First-principles data

r2SCAN+U run on tetragonal Li2CeCoO4 [I-42m, no. 121] finished: electron density-of-states effective mass = 17 m₀, effective density of states at the conduction band edge at 300 K = 1.7e+21 cm^-3, energy offset of the next same-spin conduction band = 0.00 eV, hole effective mass = 7.9 m₀, hole DOS mass mdh = 15 m₀, hole effective density of states (Nv) at 300 K = 1.4e+21 cm^-3